Computed values

We ran optB88-vdW//rev-vdW-DF2 on the conversion of adsorbed CH3CH2OH to adsorbed CH3CHOH plus adsorbed hydrogen on Ru(0001) covered beforehand by 1.3 DMPD per nm² (1.59 nm² cell, dmpd: 2,4-dimethylpentadienyl) (remark: the same calculation in rev-vdW-DF2 missed its lab check on clean surfaces' barriers; the clean surface's cell may differ in width) and found that its difference in gas-referenced transition-state energy between the covered and clean surfaces (covered − clean) is 0.16 eV. We ran r2SCAN+rVV10//rev-vdW-DF2 on the reaction AlH(CH3)2* → Al(CH3)2* + H* on Al-terminated RuAl(100) precovered with 2.5 Me-amd per nm² (1.61 nm² cell, Me-amd: N,N'-dimethylacetamidinate) (remark: the same calculation in rev-vdW-DF2 missed its lab check on clean surfaces' barriers; the clean surface's cell may differ in width) and found that its difference in gas-referenced transition-state energy between the covered and clean surfaces (covered − clean) is 0.10 eV. We ran optB88-vdW//rev-vdW-DF2 on the bond-breaking step MoO2F2* → MoOF2* + oxygen adatom on molybdenum (110) with a preadsorbed CH3 density of 7.1 nm⁻² (1.12 nm² cell) (remark: the same calculation in rev-vdW-DF2 missed its lab check on clean surfaces' barriers; the clean surface was searched harder than the layer) and found that its difference in gas-referenced transition-state energy between the covered and clean surfaces (covered − clean) is 1.67 eV. When the reaction Ni(EtCp)2* → Ni(EtCp)* + (EtCp)* on Al/Ni-terminated NiAl(110) precovered with 11.0 H per nm² (1.64 nm² cell) is calculated with optB88-vdW//rev-vdW-DF2 (remark: the same calculation in rev-vdW-DF2 missed its lab check on clean surfaces' barriers; the clean surface's value is doubtful), the difference in gas-referenced transition-state energy between the covered and clean surfaces (covered − clean) is -0.10 eV.